Calculations on Y4NiIr2 (space group R-3m) with r²SCAN yield an average Bader charge of Y of 1.56 e, an average Bader charge of Ni of -1.07 e and an average Bader charge of Ir of -2.58 e.